1. amorphous InGaZnO4 of low density (4.75 g/cm³), Ga atom (bonded to 4 O at 1.80 to 1.88 Å), defect-free, quenched sample 3: HSE06 on r2SCAN geometries (remark: such values missed their lab check; a learned potential made the glass) quadrupole coupling C_Q of ⁷¹Ga -12.4 MHz